Computed values

a-InGaZnO (In:Ga:Zn = 1:1:4), O atom (bonded to 1 Ga and 3 Zn; 3.09 Å from the defect) at an O vacancy (charge 0; the missing O was bonded to 4 Zn; nearest metals Zn at 1.6 Å, Zn at 1.9 Å, Zn at 1.9 Å, Zn at 3.0 Å and In at 3.6 Å) by r2SCAN meta-GGA (remark: such values missed their lab check; a learned potential made the glass) -> quadrupole coupling C_Q of ¹⁷O 1.19 MHz, field-gradient asymmetry η 0.20
indium gallium oxide (amorphous, 2 In per 1 Ga), O atom (bonded to 1 In and 2 Ga at 1.82 to 2.08 Å), defect-free, quenched sample 7 by r2SCAN with semicore states (remark: such values missed their lab check; a learned potential made the glass) -> quadrupole coupling C_Q of ¹⁷O 6.01 MHz
a-InGaZnO (In:Ga:Zn = 5:1:6), O atom (bonded to 3 In and 1 Ga; 3.50 Å from the defect) at interstitial H (charge -1; as a hydroxyl; nearest metals Zn at 2.6 Å, In at 2.7 Å, Ga at 2.8 Å, In at 2.9 Å and In at 2.9 Å) by r2SCAN meta-GGA (remark: such values missed their lab check; a learned potential made the glass; it may ionize in a larger cell; metals trap two of the electrons, and in HSE06 such forms are almost never as stable as charge +1) -> quadrupole coupling C_Q of ¹⁷O 3.57 MHz, field-gradient asymmetry η 0.63
a-InGaZnO (In:Ga:Zn = 1:4:1), O atom (bonded to 1 In, 1 Ga and 1 Zn; 2.68 Å from the defect) at interstitial H (charge -1; as a hydroxyl; nearest metals Ga at 2.4 Å, Ga at 2.7 Å, In at 2.8 Å, In at 3.0 Å and Ga at 3.1 Å) by HSE06 on r2SCAN geometries (remark: such values missed their lab check; a learned potential made the glass; metals trap two of the electrons, and in HSE06 such forms are almost never as stable as charge +1; the sign means little, as η is near 1) -> quadrupole coupling C_Q of ¹⁷O -4.80 MHz
a-InGaZnO (In:Ga:Zn = 1:3:6), O atom (bonded to 1 Ga and 3 Zn at 1.81 to 2.36 Å), defect-free, quenched sample 5 by LAK on r2SCAN geometries (remark: such values missed their lab check; a learned potential made the glass) -> quadrupole coupling C_Q of ¹⁷O 3.89 MHz
amorphous Ga-Zn oxide (Ga:Zn = 2:1), O atom (bonded to 2 Ga and 1 Zn; 3.60 Å from the defect) at interstitial H (charge +1; as a hydroxyl; nearest metals Ga at 2.5 Å, Zn at 2.6 Å, Ga at 3.2 Å, Zn at 3.3 Å and Ga at 3.3 Å) by HSE06 on r2SCAN geometries (remark: such values missed their lab check; a learned potential made the glass; includes a lasting rearrangement of the glass) -> quadrupole coupling C_Q of ¹⁷O 5.71 MHz
amorphous InGaZnO$_4$ cooled from the melt at 270 K/ps, O atom (bonded to 3 Ga and 1 Zn; 3.04 Å from the defect) at an O vacancy with one H 3.5 Å away (charge -1; as H on metal; the missing O was bonded to 1 In and 3 Zn; the metals nearest to the vacant site are In at 1.6 Å, In at 1.8 Å, Zn at 2.0 Å, Zn at 3.6 Å and In at 3.9 Å) by LAK on r2SCAN geometries (remark: such values missed their lab check; a learned potential made the glass; metals trap two of the electrons, and in HSE06 such forms are almost never as stable as charge +1; includes a lasting rearrangement of the glass) -> quadrupole coupling C_Q of ¹⁷O -3.25 MHz
amorphous In-Ga-Zn oxide (In:Ga:Zn = 3:1:1), O atom (neighbours In at 2.08 Å (which has 5 O), In at 2.22 Å (6 O), In at 2.44 Å (5 O), In at 2.52 Å (5 O); 3.9 Å from the defect) at an O vacancy holding two H (charge 0; as two H on metals; the missing O was bonded to 3 In and 1 Zn; nearest metals In at 2.1 Å, In at 2.1 Å, Zn at 2.3 Å, In at 2.5 Å and Zn at 2.9 Å) by LAK on r2SCAN geometries (remark: such values missed their lab check; a learned potential made the glass) -> quadrupole coupling C_Q of ¹⁷O -3.20 MHz, field-gradient asymmetry η 0.48